Simulation summary

Q: What does Stillinger-Weber (force field) give for ordered Hg<sub>0.5</sub>Zn<sub>0.5</sub>S<sub>0.75</sub>Se<sub>0.25</sub> [No. 156]?
A: The wavenumber of the lowest-lying optical phonon at the Brillouin zone centre (negative if imaginary) is 23.48 cm⁻¹.

Task: estimate the PET-OMat-S (machine-learned potential) result for palladium platinum germanide (PdPt<sub>3</sub>Ge<sub>4</sub>) [No. 6].
Answer: wavenumber of the lowest-lying optical phonon at the Brillouin zone centre (negative if imaginary) 44.11 cm⁻¹

Task: estimate the DFT (PBEsol) result for an atomically thin sheet of ReSSe.
Answer: wavenumber of the lowest-lying optical phonon at the Brillouin zone centre (negative if imaginary) 152.3 cm⁻¹

Q: What does PW91 give for BeY<sub>2</sub>As<sub>2</sub>Te [No. 187] (remark: doubtful)?
A: The wavenumber of the lowest-lying optical phonon at the Brillouin zone centre (negative if imaginary) is 41.77 cm⁻¹.

Q: What does MACE-MPA-0 (machine-learned potential) give for strontium tin arsenide (SrSn<sub>2</sub>As<sub>2</sub>) [No. 166] (-0.8% biaxial strain parallel to (0001))?
A: The wavenumber of the lowest-lying optical phonon at the Brillouin zone centre (negative if imaginary) is 56.79 cm⁻¹.

Task: estimate the DFT (PBE) result for CaF2-type cobalt disilicide.
Answer: wavenumber of the lowest-lying optical phonon at the Brillouin zone centre (negative if imaginary) 324.8 cm⁻¹

Q: What does PET-MAD-S 1.6 (machine-learned potential) give for K2AuBi [F-43m]?
A: The wavenumber of the lowest-lying optical phonon at the Brillouin zone centre (negative if imaginary) is -31.95 cm⁻¹.

Task: estimate the DFT (PBEsol) result for Ba3HfTi2O9 [Cmmm].
Answer: wavenumber of the lowest-lying optical phonon at the Brillouin zone centre (negative if imaginary) -259.4 cm⁻¹, ⟨ε<sub>∞</sub>⟩ 5.936 and polarization-averaged long-wavelength refractive index 2.437

Task: estimate the DFT (PBEsol) result for cubic cesium iodide (-3.6% biaxial strain parallel to (110)).
Answer: wavenumber of the lowest-lying optical phonon at the Brillouin zone centre (negative if imaginary) 54.26 cm⁻¹, ⟨ε<sub>∞</sub>⟩ 3.639 and polarization-averaged long-wavelength refractive index 1.908
Measurements on unstrained CsI (Pm-3m) find an electronic permittivity of 3 (mid-infrared, as embedding medium) and a refractive index of 1.7 (rounded value).

Task: estimate the DFT (PBE) result for magnesium plumbide [No. 225] (-1% axial strain in the [110] direction).
Answer: wavenumber of the lowest-lying optical phonon at the Brillouin zone centre (negative if imaginary) 160.3 cm⁻¹

Task: estimate the DFT (PBEsol) result for an atomically thin sheet of GeBi<sub>2</sub>Te<sub>4</sub> (ε<sub>biax</sub> = +1% in plane).
Answer: wavenumber of the lowest-lying optical phonon at the Brillouin zone centre (negative if imaginary) 31.36 cm⁻¹

Q: What does PBE+D3(BJ) give for In2SeS [R3m] (+1.5% uniaxial strain along [0001], other dimensions held)?
A: The wavenumber of the lowest-lying optical phonon at the Brillouin zone centre (negative if imaginary) is 40.81 cm⁻¹.

Q: What does DFT-LDA give for cubic cesium tin(IV) bromide?
A: The wavenumber of the lowest-lying optical phonon at the Brillouin zone centre (negative if imaginary) is 36.64 cm⁻¹.

Task: estimate the PET-MAD-S 1.6 (machine-learned potential) result for an atomically thin sheet of gallium antimonide (using the AlSb cell parameters).
Answer: wavenumber of the lowest-lying optical phonon at the Brillouin zone centre (negative if imaginary) 38.69 cm⁻¹

Q: What does revPBE+D3(BJ) give for ordered LiCl<sub>0.5</sub>Br<sub>0.5</sub> [No. 156] (+1% biaxial strain parallel to (0001))?
A: The wavenumber of the lowest-lying optical phonon at the Brillouin zone centre (negative if imaginary) is 58.82 cm⁻¹ and the ⟨ε<sub>∞</sub>⟩ is 2.643.

Q: What does PET-OMAD-S (machine-learned potential) give for HfO2 [P42/nmc] (-2% uniaxial strain along [001])?
A: The wavenumber of the lowest-lying optical phonon at the Brillouin zone centre (negative if imaginary) is 103.4 cm⁻¹.